Relaxed structures from a DFT study of these cases:
- a regular Ge-Ge bond with added 2 F near the interface of nitrided GeO2 on Ge(001)
- a regular Ge-Ge bond near the interface of nitrided GeO2 on Ge(001)

They can include metastable forms and reference structures, such as a clean host or a free molecule. Learned potentials proposed many of the starting structures, and made any amorphous part.

A periodic cell (F2Ge125H4N8O56, charge -2), relaxed in r2SCAN:
195
Lattice="11.3532 0 0 0 11.3532 0 0.4159 -0.037 28.0251" pbc="T T T"
Ge 10.536 4.017 0.108
O 5.527 0.064 0.163
O 5.753 5.482 0.261
O 0.157 6.538 0.284
Ge 1.241 0.974 0.935
Ge 7.098 6.513 0.891
Ge 4.569 10.05 0.852
Ge 4.521 4.433 1.016
Ge 10.731 10.611 1.008
Ge 7.383 1.6 1.116
Ge 1.599 7.209 1.135
F 8.583 2.946 1.281
Ge 0.185 2.854 2.12
Ge 8.921 5.429 2.132
Ge 5.967 8.439 2.106
Ge 8.823 0.041 2.325
Ge 2.993 11.282 2.294
Ge 5.773 2.856 2.418
Ge 2.982 5.683 2.414
Ge 0.213 8.75 2.381
Ge 10.044 7.153 3.585
Ge 7.339 9.891 3.605
Ge 4.363 1.393 3.726
Ge 10.14 1.562 3.721
Ge 1.56 4.175 3.69
Ge 7.307 4.342 3.71
Ge 4.463 7.182 3.679
Ge 1.646 9.991 3.867
Ge 0.149 5.712 5.01
Ge 5.889 11.331 5.038
Ge 0.164 0.096 5.15
Ge 8.674 2.903 5.141
Ge 5.851 5.725 5.1
Ge 8.728 8.551 5.107
Ge 2.992 2.843 5.157
Ge 3.059 8.524 5.181
Ge 7.287 1.412 6.501
Ge 4.436 4.29 6.527
Ge 10.12 4.319 6.52
Ge 1.593 7.058 6.502
Ge 7.28 7.141 6.515
Ge 4.49 9.955 6.544
Ge 10.125 9.979 6.547
Ge 1.583 1.452 6.592
Ge 3.031 0.005 7.939
Ge 5.857 2.84 7.9
Ge 8.699 5.725 7.923
Ge 0.196 8.511 7.905
Ge 8.699 0.03 7.956
Ge 0.159 2.886 7.972
Ge 3.003 5.674 7.96
Ge 5.874 8.525 7.974
Ge 4.439 1.431 9.337
Ge 7.27 4.282 9.303
Ge 10.127 7.124 9.347
Ge 1.628 9.899 9.342
Ge 10.092 1.456 9.401
Ge 1.592 4.271 9.396
Ge 4.427 7.099 9.387
Ge 7.295 9.957 9.371
Ge 0.198 11.317 10.73
Ge 5.849 0.014 10.752
Ge 3.018 2.816 10.768
Ge 8.652 2.922 10.775
Ge 0.173 5.71 10.78
Ge 5.868 5.659 10.766
Ge 3.022 8.514 10.833
Ge 8.706 8.523 10.766
Ge 1.624 1.345 12.162
Ge 7.2 1.495 12.151
Ge 4.447 4.222 12.179
Ge 10.069 4.347 12.196
Ge 1.582 7.077 12.248
Ge 7.296 7.092 12.18
Ge 4.492 9.944 12.22
Ge 10.141 9.913 12.178
Ge 8.676 0.074 13.432
Ge 11.478 2.799 13.425
Ge 3.084 -0.014 13.649
Ge 3.043 5.604 13.595
Ge 5.911 8.493 13.618
Ge 5.773 2.808 13.696
Ge 8.695 5.771 13.693
Ge 11.482 8.466 13.684
Ge 10.05 1.462 14.869
Ge 1.54 4.097 14.857
Ge 7.372 10.029 14.906
Ge 7.283 4.241 14.996
Ge 4.47 7.047 15.002
Ge 1.647 9.889 14.994
Ge 4.392 1.371 15.246
Ge 10.005 7.204 15.292
Ge 11.564 0.085 16.156
Ge 0.351 5.689 16.235
Ge 2.763 8.131 16.348
Ge 8.725 2.869 16.351
Ge 6.015 5.771 16.408
Ge 2.532 2.541 16.507
Ge 9.077 9.257 16.497
Ge 5.99 11.273 16.486
O 1.694 6.761 16.6
O 7.235 6.998 16.9
N 1.221 1.329 17.193
H 9.649 3.715 17.218
N 10.461 10.323 17.202
O 4.969 10.184 17.469
Ge 7.242 1.584 17.78
O 11.532 4.76 17.773
N 2.958 3.608 18.012
O 5.401 5.232 17.988
O 5.702 2.443 18.098
O 3.184 8.237 18.058
N 8.095 9.363 18.09
Ge 7.331 7.76 18.492
Ge 4.691 3.763 18.615
Ge 4.561 9.03 18.722
Ge 1.55 0.645 18.838
Ge 1.546 4.443 18.843
Ge 11.102 9.622 18.795
O 1.382 10.246 18.822
O 11.228 7.881 18.888
O 5.737 7.83 19.167
O 3.212 0.952 19.265
N 8.197 1.11 19.33
O 8.386 6.811 19.471
Ge 8.418 10.599 19.467
O 1.902 5.977 19.592
O 8.588 3.997 19.807
O 0.415 0.946 20.127
O 10.013 10.17 20.073
O 0.93 3.587 20.229
Ge 0.519 6.877 20.183
O 4.139 9.707 20.265
O 4.784 3.777 20.367
O 7.123 10.036 20.484
Ge 3.9 0.022 20.587
Ge 8.453 2.428 20.64
Ge 8.887 5.569 20.557
O 5.4 0.859 20.847
O 10.59 5.863 20.84
Ge 11.624 2.314 21.188
Ge 5.384 2.515 21.436
O 1.219 7.849 21.436
O 9.923 2.356 21.614
O 7.097 2.694 21.76
O 2.851 0.118 21.96
O 8.01 5.622 22.073
Ge 7.144 9.869 22.219
O 8.156 8.444 22.424
O 1.216 2.265 22.67
O 4.207 2.551 22.75
H 5.747 9.837 22.78
O 8.1 11.217 22.832
Ge 2.779 1.531 23.006
Ge 7.54 6.965 23.095
O 5.805 7.21 23.122
Ge 1.569 7.451 23.1
O 1.658 5.675 23.314
O 3.151 8.106 23.49
O 11.598 8.354 23.83
Ge 4.513 7.324 24.287
Ge 8.409 -0.022 24.554
O 2.93 0.823 24.573
O 4.192 5.652 24.683
O 8.16 6.854 24.69
O 9.056 1.565 24.818
Ge 2.516 5.158 24.802
O 9.354 9.91 24.983
Ge 11.033 9.426 25.091
O 2.672 3.452 25.161
O 0.435 11.007 25.22
O 6.818 11.153 25.337
O 4.938 8.246 25.713
Ge 2.025 0.028 25.844
O 1.853 6.442 25.806
N 8.132 4.183 25.905
O 10.472 5.74 25.889
Ge 8.716 5.879 26.019
O 4.961 1.847 26.075
H 7.134 4.121 26.079
O 2.604 9.766 26.172
Ge 8.917 2.574 26.275
O 11.213 8.439 26.522
Ge 6.269 0.844 26.647
Ge 3.405 2.59 26.57
Ge 11.694 6.758 26.605
O 10.489 2.603 26.982
Ge 3.917 8.918 26.999
N 2.3 1.23 27.184
N 7.696 1.706 27.313
F 1.242 4.098 27.323
O 8.272 6.92 27.356
O 3.904 3.782 27.733
H 10.593 10.271 27.654
O 3.183 7.595 27.895

A periodic cell (F2Ge125H4N8O56), relaxed in r2SCAN:
195
Lattice="11.3532 0 0 0 11.3532 0 0.4159 -0.037 28.0251" pbc="T T T"
O 5.546 5.581 0.161
O 9.081 2.59 0.274
O 11.288 6.293 0.274
Ge 6.878 6.638 0.745
Ge 4.428 10.008 0.705
Ge 1.237 0.978 0.843
Ge 10.111 3.994 0.836
Ge 4.376 4.476 0.942
Ge 10.688 10.67 0.937
Ge 1.408 7.079 1.024
Ge 7.235 1.43 1.191
F 5.962 0.075 1.462
Ge 8.651 5.595 2.119
Ge 5.9 8.523 2.052
Ge 0.328 2.802 2.24
Ge 0.18 8.764 2.239
Ge 2.993 11.312 2.227
Ge 5.781 2.981 2.346
Ge 8.88 0.104 2.361
Ge 2.908 5.726 2.394
Ge 10.084 7.143 3.511
Ge 4.447 7.207 3.621
Ge 7.362 9.896 3.561
Ge 4.397 1.423 3.651
Ge 7.288 4.319 3.728
Ge 10.179 1.562 3.777
Ge 1.617 4.216 3.757
Ge 1.637 9.979 3.766
Ge 0.139 5.709 5.017
Ge 5.893 11.329 4.987
Ge 0.214 0.07 5.139
Ge 5.855 5.774 5.074
Ge 3.056 8.548 5.128
Ge 8.708 8.501 5.051
Ge 3.031 2.808 5.153
Ge 8.692 2.906 5.158
Ge 7.276 1.398 6.475
Ge 4.46 4.291 6.49
Ge 10.112 4.335 6.533
Ge 1.605 7.084 6.471
Ge 7.277 7.15 6.52
Ge 10.134 9.947 6.481
Ge 4.486 9.974 6.506
Ge 1.603 1.442 6.593
Ge 3.048 0.004 7.937
Ge 8.709 0.007 7.912
Ge 5.87 2.845 7.887
Ge 3.023 5.683 7.923
Ge 8.691 5.735 7.932
Ge 0.205 8.521 7.889
Ge 0.17 2.888 7.956
Ge 5.866 8.552 7.953
Ge 4.452 1.436 9.326
Ge 7.274 4.283 9.304
Ge 10.132 7.138 9.332
Ge 1.637 9.906 9.335
Ge 10.103 1.445 9.37
Ge 1.612 4.274 9.368
Ge 4.436 7.109 9.37
Ge 7.303 9.961 9.355
Ge 5.869 0.029 10.74
Ge 0.19 5.721 10.747
Ge 0.205 11.323 10.726
Ge 3.033 2.824 10.757
Ge 8.661 2.907 10.759
Ge 5.871 5.665 10.763
Ge 3.027 8.516 10.825
Ge 8.716 8.532 10.761
Ge 1.637 1.354 12.152
Ge 7.211 1.499 12.158
Ge 4.453 4.226 12.18
Ge 10.09 4.349 12.163
Ge 1.58 7.081 12.237
Ge 7.308 7.097 12.174
Ge 10.148 9.921 12.179
Ge 4.508 9.953 12.2
Ge 8.686 0.078 13.44
Ge 11.491 2.808 13.416
Ge 3.104 -0.001 13.641
Ge 3.03 5.602 13.578
Ge 5.921 8.498 13.612
Ge 5.791 2.824 13.707
Ge 8.714 5.772 13.687
Ge 11.495 8.476 13.686
Ge 10.063 1.474 14.864
Ge 1.535 4.111 14.863
Ge 7.367 10.042 14.911
Ge 7.307 4.25 15.014
Ge 4.458 7.04 14.964
Ge 1.672 9.9 14.989
Ge 4.402 1.386 15.256
Ge 10.008 7.22 15.296
Ge 11.59 0.103 16.143
Ge 0.353 5.705 16.249
Ge 2.789 8.135 16.343
Ge 8.742 2.861 16.371
Ge 6.002 5.792 16.387
Ge 2.546 2.57 16.52
Ge 9.072 9.288 16.509
Ge 5.987 11.273 16.509
O 1.706 6.774 16.565
O 7.115 7.137 16.815
N 1.248 1.341 17.188
H 9.679 3.705 17.227
N 10.486 10.327 17.172
O 4.976 10.156 17.466
Ge 7.259 1.57 17.806
O 11.554 4.774 17.784
N 2.979 3.63 18.033
O 5.418 5.257 17.98
O 3.241 8.171 18.048
O 5.727 2.468 18.06
N 8.104 9.391 18.119
Ge 7.331 7.773 18.451
Ge 4.725 3.778 18.621
Ge 4.583 9.004 18.733
Ge 1.591 0.638 18.825
O 11.222 7.87 18.818
Ge 11.148 9.616 18.752
O 1.43 10.238 18.759
Ge 1.561 4.462 18.87
O 8.43 6.682 19.209
O 5.794 7.86 19.239
O 3.249 0.948 19.264
N 8.2 1.085 19.363
Ge 8.477 10.584 19.522
O 1.861 6 19.642
O 8.554 3.965 19.82
O 0.466 0.934 20.122
O 10.102 10.173 20.051
O 0.928 3.598 20.242
Ge 0.437 6.883 20.163
O 4.155 9.695 20.264
O 4.852 3.771 20.372
Ge 8.811 5.58 20.483
Ge 3.937 0.009 20.582
Ge 8.474 2.408 20.667
O 7.352 9.972 20.696
O 5.439 0.847 20.831
O 10.5 5.886 20.835
Ge 11.655 2.297 21.186
Ge 5.421 2.496 21.445
O 1.03 7.927 21.419
O 9.956 2.344 21.622
O 7.131 2.641 21.817
O 7.777 5.768 21.881
O 2.894 0.081 21.964
Ge 7.404 9.98 22.441
O 1.251 2.236 22.67
O 4.227 2.529 22.748
O 8.181 8.441 22.852
Ge 2.811 1.493 22.997
O 5.578 7.405 22.961
H 6.008 10.142 22.979
O 8.55 11.241 22.967
Ge 7.279 6.968 23.053
Ge 1.362 7.497 23.073
O 1.469 5.715 23.217
O 2.91 8.163 23.55
O 11.396 8.323 23.893
Ge 4.337 7.356 24.193
O 4.007 5.666 24.532
O 2.986 0.801 24.588
O 7.417 6.275 24.631
Ge 8.6 0.113 24.713
Ge 2.342 5.144 24.66
O 6.856 0.174 25.03
O 2.468 3.467 25.153
Ge 10.989 9.394 25.214
O 0.432 10.967 25.168
O 9.378 1.579 25.338
O 9.322 9.969 25.319
O 10.141 5.974 25.624
O 4.771 8.177 25.679
Ge 2.017 -0.009 25.81
O 1.579 6.173 25.832
O 4.977 2.183 26.006
Ge 8.437 5.828 25.954
H 6.987 4.002 26.169
N 7.991 4.111 26.3
O 2.461 9.728 26.274
Ge 6.034 0.835 26.436
Ge 3.332 2.633 26.484
Ge 11.447 6.63 26.576
O 11.237 8.379 26.631
Ge 8.685 2.495 26.69
Ge 3.733 8.734 27.003
N 2.196 1.289 27.096
F 11.117 4.063 27.184
O 8.112 6.983 27.246
O 5.086 10.986 27.227
N 7.419 1.422 27.411
H 10.49 10.401 27.595
O 2.917 7.333 27.705
O 3.602 3.769 27.809

A periodic cell (F2Ge125H4N8O56), relaxed in r2SCAN:
195
Lattice="11.3532 0 0 0 11.3532 0 0.4159 -0.037 28.0251" pbc="T T T"
O 5.563 0.118 0.139
O 5.66 5.459 0.204
O 11.326 6.086 0.219
Ge 6.969 6.555 0.734
Ge 1.176 0.981 0.811
Ge 4.536 10.123 0.759
Ge 10.173 4.47 0.898
Ge 10.655 10.618 0.909
Ge 4.446 4.396 0.961
Ge 1.45 7.057 1.047
Ge 7.405 1.621 1.173
F 8.657 2.946 1.52
Ge 5.902 8.49 2.009
Ge 0.244 2.859 2.127
Ge 0.126 8.712 2.235
Ge 2.939 11.318 2.221
Ge 8.819 0.025 2.323
Ge 8.618 5.702 2.341
Ge 5.721 2.845 2.388
Ge 2.949 5.67 2.376
Ge 4.445 7.19 3.608
Ge 10.062 7.208 3.639
Ge 7.314 9.87 3.562
Ge 4.322 1.375 3.704
Ge 10.136 1.551 3.698
Ge 1.577 4.188 3.711
Ge 1.617 9.928 3.742
Ge 7.225 4.263 3.76
Ge 0.133 5.693 5.027
Ge 5.856 11.304 5.004
Ge 0.185 0.064 5.083
Ge 8.678 2.871 5.145
Ge 5.817 5.745 5.086
Ge 3.042 8.521 5.12
Ge 8.666 8.549 5.12
Ge 2.97 2.807 5.164
Ge 7.257 1.384 6.476
Ge 4.413 4.283 6.5
Ge 10.091 4.308 6.523
Ge 1.589 7.066 6.478
Ge 7.242 7.129 6.529
Ge 4.457 9.943 6.515
Ge 10.114 9.985 6.499
Ge 1.558 1.413 6.583
Ge 8.681 0.013 7.935
Ge 5.839 2.833 7.879
Ge 2.99 5.67 7.942
Ge 8.673 5.714 7.926
Ge 0.179 8.516 7.879
Ge 3.017 11.341 7.931
Ge 0.138 2.865 7.956
Ge 5.835 8.526 7.966
Ge 4.424 1.423 9.321
Ge 7.247 4.269 9.299
Ge 10.111 7.124 9.326
Ge 1.609 9.891 9.335
Ge 10.073 1.443 9.387
Ge 1.579 4.253 9.371
Ge 4.407 7.091 9.384
Ge 7.276 9.944 9.356
Ge 5.84 0.014 10.736
Ge 0.178 11.309 10.725
Ge 3.008 2.81 10.757
Ge 8.629 2.902 10.767
Ge 5.848 5.649 10.765
Ge 0.166 5.707 10.751
Ge 2.997 8.502 10.829
Ge 8.691 8.515 10.756
Ge 1.611 1.34 12.149
Ge 7.182 1.483 12.156
Ge 4.428 4.214 12.18
Ge 10.061 4.341 12.166
Ge 1.561 7.064 12.247
Ge 7.284 7.083 12.174
Ge 4.48 9.941 12.199
Ge 10.123 9.904 12.174
Ge 8.663 0.062 13.433
Ge 11.465 2.795 13.41
Ge 3.073 -0.016 13.638
Ge 3.024 5.596 13.597
Ge 5.9 8.491 13.61
Ge 5.761 2.807 13.702
Ge 8.687 5.762 13.69
Ge 11.465 8.46 13.683
Ge 10.04 1.455 14.859
Ge 1.513 4.095 14.854
Ge 7.349 10.031 14.91
Ge 7.278 4.234 15.003
Ge 4.46 7.043 14.991
Ge 1.638 9.885 14.983
Ge 4.373 1.37 15.248
Ge 9.982 7.209 15.299
Ge 11.556 0.082 16.148
Ge 0.328 5.688 16.239
Ge 2.756 8.129 16.34
Ge 8.717 2.848 16.356
Ge 6.013 5.781 16.404
Ge 2.514 2.547 16.505
Ge 9.04 9.267 16.519
Ge 5.961 11.264 16.496
O 1.685 6.755 16.551
O 7.216 7.022 16.898
N 1.211 1.327 17.182
H 9.651 3.691 17.215
N 10.453 10.308 17.184
O 4.941 10.141 17.434
Ge 7.231 1.563 17.792
O 11.526 4.761 17.777
O 5.699 2.457 18.046
N 2.953 3.615 18.004
O 5.386 5.244 17.974
O 3.168 8.205 18.052
N 8.065 9.381 18.124
Ge 7.313 7.762 18.504
Ge 4.692 3.765 18.601
Ge 4.538 9.01 18.716
Ge 1.55 0.642 18.828
Ge 1.544 4.449 18.848
Ge 11.106 9.615 18.778
O 1.385 10.243 18.786
O 11.213 7.872 18.867
O 3.216 0.948 19.241
O 5.727 7.833 19.187
N 8.177 1.095 19.348
O 8.381 6.816 19.469
Ge 8.425 10.588 19.523
O 1.877 5.987 19.602
O 8.544 3.994 19.807
O 0.418 0.945 20.118
O 10.045 10.173 20.066
O 0.955 3.583 20.236
Ge 0.475 6.87 20.177
O 4.138 9.707 20.252
O 4.818 3.779 20.351
Ge 3.91 0.022 20.564
Ge 8.448 2.426 20.644
Ge 8.849 5.565 20.559
O 7.242 10.018 20.658
O 5.407 0.863 20.818
O 10.557 5.844 20.836
Ge 11.624 2.312 21.181
Ge 5.393 2.512 21.426
O 1.14 7.861 21.443
O 9.924 2.372 21.606
O 7.103 2.663 21.793
O 2.856 0.112 21.936
O 7.943 5.622 22.06
Ge 7.326 9.897 22.401
O 1.215 2.256 22.669
O 4.204 2.557 22.731
O 8.215 8.393 22.656
Ge 2.784 1.525 22.97
O 5.679 7.316 22.977
H 5.937 9.981 22.982
O 8.392 11.168 22.998
Ge 7.397 6.926 23.099
Ge 1.504 7.452 23.092
O 1.595 5.681 23.325
O 3.054 8.109 23.57
O 11.563 8.302 23.911
Ge 4.476 7.317 24.238
O 2.963 0.826 24.549
H 7.989 3.722 24.568
O 4.157 5.636 24.621
Ge 8.635 -0.032 24.732
Ge 2.501 5.108 24.742
O 7.569 6.528 24.761
O 9.374 1.491 25.049
O 2.613 3.414 25.174
Ge 11.079 9.321 25.236
O 0.442 10.929 25.222
O 9.395 9.803 25.261
O 10.302 6.099 25.411
O 6.982 11.272 25.417
N 8.324 3.926 25.501
O 4.898 8.161 25.724
Ge 2.029 0.008 25.778
Ge 8.637 5.648 25.841
O 1.762 6.053 26.008
O 5.024 1.894 26.074
O 2.625 9.765 26.133
Ge 3.444 2.545 26.506
Ge 9.182 2.614 26.473
Ge 11.538 6.576 26.505
Ge 6.395 0.985 26.672
O 11.441 8.328 26.663
Ge 3.866 8.863 26.972
N 2.28 1.23 27.111
O 10 4.122 27.31
O 8.398 6.605 27.318
F 10.446 1.664 27.39
N 7.737 1.92 27.424
H 10.458 10.261 27.59
O 3.703 3.722 27.785
O 3.033 7.578 27.871

A periodic cell (F2Ge125H4N8O56, charge +1, net moment 1 μB), relaxed in r2SCAN:
195
Lattice="11.3532 0 0 0 11.3532 0 0.4159 -0.037 28.0251" pbc="T T T"
O 5.536 0.089 0.177
O 5.657 5.44 0.246
O 0.027 6.813 0.4
Ge 10.347 3.994 0.575
Ge 6.918 6.623 0.717
Ge 4.52 10.099 0.834
Ge 1.196 0.947 0.911
Ge 4.43 4.412 1.026
Ge 10.706 10.58 1.008
Ge 7.294 1.561 1.143
Ge 1.584 7.276 1.161
F 8.533 2.89 1.464
Ge 8.801 5.594 1.985
Ge 5.86 8.452 2.103
Ge 0.197 2.729 2.267
Ge 2.968 11.313 2.301
Ge 8.776 11.343 2.299
Ge 5.713 2.858 2.427
Ge 2.923 5.689 2.412
Ge 0.246 8.81 2.44
Ge 10.1 7.135 3.521
Ge 7.327 4.323 3.622
Ge 7.303 9.846 3.581
Ge 1.553 4.175 3.714
Ge 4.417 7.161 3.68
Ge 4.338 1.39 3.752
Ge 10.076 1.466 3.761
Ge 1.67 10.03 3.918
Ge 0.126 5.685 5.027
Ge 5.867 11.299 5.039
Ge 8.661 2.9 5.125
Ge 5.881 5.729 5.058
Ge 8.692 8.473 5.063
Ge 0.16 0.087 5.202
Ge 2.963 2.818 5.186
Ge 3.062 8.524 5.205
Ge 7.26 1.406 6.474
Ge 4.445 4.282 6.48
Ge 10.091 4.304 6.523
Ge 1.577 7.058 6.493
Ge 7.261 7.122 6.524
Ge 10.104 9.925 6.503
Ge 1.558 1.454 6.637
Ge 4.483 9.947 6.564
Ge 8.682 0.004 7.924
Ge 5.838 2.83 7.897
Ge 3.012 5.668 7.937
Ge 8.677 5.71 7.937
Ge 0.176 8.497 7.912
Ge 3.019 -0.004 7.96
Ge 0.135 2.894 7.996
Ge 5.867 8.522 7.99
Ge 4.426 1.429 9.338
Ge 7.247 4.27 9.302
Ge 10.104 7.114 9.345
Ge 1.608 9.893 9.343
Ge 10.074 1.436 9.383
Ge 1.593 4.272 9.384
Ge 4.417 7.091 9.382
Ge 7.289 9.956 9.369
Ge 0.181 11.315 10.74
Ge 5.844 0.018 10.758
Ge 3.009 2.818 10.776
Ge 8.628 2.896 10.774
Ge 0.17 5.712 10.772
Ge 5.851 5.651 10.779
Ge 3.004 8.504 10.835
Ge 8.7 8.525 10.778
Ge 1.612 1.349 12.159
Ge 7.182 1.493 12.169
Ge 4.437 4.213 12.188
Ge 10.057 4.34 12.166
Ge 1.563 7.074 12.246
Ge 7.281 7.094 12.176
Ge 4.479 9.941 12.203
Ge 10.131 9.915 12.188
Ge 11.464 2.804 13.431
Ge 8.665 0.069 13.456
Ge 3.02 5.6 13.598
Ge 5.892 8.494 13.627
Ge 3.076 -0.01 13.65
Ge 5.762 2.812 13.726
Ge 8.681 5.767 13.691
Ge 11.481 8.473 13.698
Ge 10.034 1.473 14.876
Ge 1.525 4.103 14.86
Ge 7.338 10.036 14.915
Ge 7.274 4.25 15.011
Ge 4.439 7.043 14.985
Ge 1.65 9.896 14.999
Ge 4.378 1.365 15.26
Ge 9.987 7.212 15.276
Ge 11.558 0.093 16.165
Ge 0.336 5.709 16.239
Ge 8.713 2.874 16.37
Ge 5.982 5.79 16.409
Ge 2.769 8.146 16.379
Ge 2.512 2.545 16.521
Ge 9.053 9.272 16.507
Ge 5.969 11.266 16.53
O 1.657 6.808 16.577
O 7.129 7.095 16.851
N 1.216 1.328 17.201
H 9.647 3.716 17.23
N 10.458 10.311 17.182
O 4.96 10.142 17.474
Ge 7.222 1.6 17.803
O 11.511 4.776 17.757
N 2.93 3.603 18.023
O 5.36 5.259 17.982
O 5.687 2.481 18.07
O 3.217 8.187 18.081
N 8.082 9.38 18.099
Ge 7.324 7.765 18.481
Ge 4.667 3.781 18.622
Ge 1.56 0.636 18.847
Ge 1.508 4.433 18.847
Ge 4.572 9.01 18.763
Ge 11.1 9.623 18.79
O 1.383 10.241 18.777
O 11.24 7.886 18.879
O 5.771 7.843 19.245
O 3.223 0.942 19.27
N 8.193 1.131 19.332
O 8.445 6.722 19.271
Ge 8.414 10.621 19.474
O 1.887 5.955 19.598
O 8.637 3.991 19.814
O 10.014 10.185 20.061
O 0.456 0.912 20.163
O 0.782 3.592 20.181
Ge 0.527 6.894 20.185
O 4.133 9.71 20.289
O 4.75 3.785 20.371
Ge 8.896 5.594 20.503
O 7.112 10.102 20.5
Ge 3.908 0.027 20.605
Ge 8.45 2.438 20.658
O 5.396 0.885 20.867
O 10.571 5.945 20.882
Ge 11.601 2.299 21.188
O 1.288 7.871 21.401
Ge 5.374 2.543 21.451
O 9.908 2.297 21.642
O 7.086 2.741 21.761
O 7.911 5.732 21.941
O 2.873 0.111 21.995
Ge 7.135 9.976 22.238
O 8.158 8.558 22.423
O 1.227 2.301 22.65
O 8.061 0.006 22.846
O 4.204 2.571 22.779
H 5.743 9.9 22.812
Ge 2.773 1.546 22.997
Ge 7.623 7.041 23.061
Ge 1.595 7.522 23.077
O 5.902 7.19 23.317
O 1.624 5.757 23.375
O 3.187 8.131 23.514
O 11.638 8.477 23.755
Ge 4.522 7.348 24.352
O 8.602 6.831 24.474
Ge 8.405 0.101 24.562
O 2.869 0.907 24.611
O 4.128 5.706 24.811
Ge 2.444 5.233 24.867
O 9.288 9.981 24.927
O 9.127 1.638 24.97
Ge 10.951 9.449 25.021
O 11.705 11.027 25.247
O 2.509 3.536 25.288
O 6.806 11.281 25.34
Ge 1.946 0.049 25.827
N 7.982 4.262 25.849
O 4.916 8.314 25.761
H 6.975 4.188 25.944
O 1.721 6.423 25.935
Ge 8.616 5.94 25.956
O 4.903 1.913 26.118
O 2.517 9.79 26.209
Ge 8.806 2.716 26.342
O 10.303 5.635 26.348
O 10.987 8.4 26.413
Ge 3.326 2.601 26.579
Ge 6.227 0.917 26.66
Ge 11.565 6.779 26.7
Ge 3.855 8.965 27.005
O 7.904 7.046 27.128
N 2.199 1.254 27.178
O 10.288 2.91 27.232
N 7.607 1.824 27.371
H 10.649 10.097 27.669
O 3.723 3.737 27.842
F 0.951 4.378 27.801
O 3.179 7.626 27.929
